Calculated properties

[HSE06] Ca3CoO6Rh in R-3c, indium incorporated on the rhodium sublattice (InRh), 1 out of 4: net μ_spin per cell = 16 μ_B, maximum site-projected spin moment = 3.093 μ_B
[r2SCAN+rVV10] NiTa2O6 in P42/mnm, Ru substituting for Ni, 1 in 4: net μ_spin per cell = 6 μ_B, maximum site-projected spin moment = 1.688 μ_B
[LAK] tetragonal silicon disulfide in I-42d, rhenium incorporated on the silicon sublattice (ReSi), 1 out of 8: net μ_spin per cell = 1 μ_B, maximum site-projected spin moment = 0.751 μ_B, median optical transition energy = 6.674 eV
[r2SCAN+rVV10] ordered PbS0.25Se0.75 in Pmm2, neutral lead vacancy defect (VPb) (site 1 of 3), simulation box of 32 atoms (remark: doubtful): net μ_spin per cell = 0.035 μ_B
[r2SCAN+D4] inverse spinel magnesium indium oxide in Imma, silver incorporated on the magnesium sublattice (AgMg), 1 out of 4: net μ_spin per cell = 1 μ_B, maximum site-projected spin moment = 0.452 μ_B
[r2SCAN+D3(BJ)] cubic pyrochlore calcium pyroniobate, scandium incorporated on the niobium sublattice (ScNb), 1 out of 8: net μ_spin per cell = 2 μ_B, maximum site-projected spin moment = 0.437 μ_B
[rVV10] orthorhombic CuGeO3 in Pmma, Co substituting for Cu, 1 in 6 (remark: not the ground state): net μ_spin per cell = 6 μ_B, maximum site-projected spin moment = 1.280 μ_B
[GGA-PBEsol] chalcopyrite CuGaS2 in I-42d, Hf substituting for Cu, 1 in 8 (remark: doubtful: the moment doesn't fit the electron count, so bands are partly filled on this k-mesh): net μ_spin per cell = 1.243 μ_B, maximum site-projected spin moment = 0.222 μ_B
[GGA-PBEsol] CCuNS in P6_3mc, selenium incorporated on the nitrogen sublattice (SeN), 1 out of 8: net μ_spin per cell = 1 μ_B, maximum site-projected spin moment = 0.248 μ_B
[GGA-PBEsol] AlLa2O6Sc in P2_1/c, mercury incorporated on the aluminum sublattice (HgAl), 1 out of 4 (remark: doubtful: the moment doesn't fit the electron count, so bands are partly filled on this k-mesh): net μ_spin per cell = 0.778 μ_B, maximum site-projected spin moment = 0.200 μ_B
[r²SCAN] AsBiO5Sr in P-1, neutral arsenic vacancy defect (VAs), simulation box of 32 atoms: net μ_spin per cell = 1 μ_B, maximum site-projected spin moment = 0.323 μ_B
[GAM] manganese hexafluorotitanate in R-3, neutral fluorine vacancy defect (VF), simulation box of 32 atoms: net μ_spin per cell = 21 μ_B, maximum site-projected spin moment = 4.610 μ_B